Simulation summary

## tetragonal zirconium arsenide (Zr3As) (I-4, No. 82)
r2SCAN meta-GGA results
N(E) within ~0.4 eV of E_F: 0.745 states/eV per atom

## tetragonal Ta5VPt2 intermetallic (P-4m2, No. 115), spins alternating (100) planes
TM results
N(E) within ~0.4 eV of E_F: 1.015 states/eV per atom
maximum local spin moment: 0.470 μ_B

## tetragonal TiAu4Zn3 intermetallic (I4_1/amd, No. 141)
r2SCAN meta-GGA results
N(E) within ~0.4 eV of E_F: 0.511 states/eV per atom

## orthorhombic IrCr2AsO8 (Cmmm, No. 65)
r2SCAN meta-GGA results
remark: doubtful
N(E) within ~0.4 eV of E_F: 0.207 states/eV per atom
spin polarisation of the electronic states near the Fermi level: 87.55 %
maximum local spin moment: 2.619 μ_B

## monoclinic YPt5 intermetallic (Cm, No. 8)
MGGAC results
N(E) within ~0.4 eV of E_F: 0.726 states/eV per atom

## hexagonal Nb2Fe3Co intermetallic (P6_3/mmc, No. 194)
r2SCAN meta-GGA results
N(E) within ~0.4 eV of E_F: 1.135 states/eV per atom
spin polarisation of the electronic states near the Fermi level: -3.50 %
maximum local spin moment: 2.037 μ_B

## orthorhombic indium antimonide (InSb) (Cmcm, No. 63)
AM05 results
N(E) within ~0.4 eV of E_F: 0.416 states/eV per atom

## Pt2Cu4Al9 (P-3m1), on the lattice of Ni2Cu4Al9
DFT (PBEsol) results
N(E) within ~0.4 eV of E_F: 0.236 states/eV per atom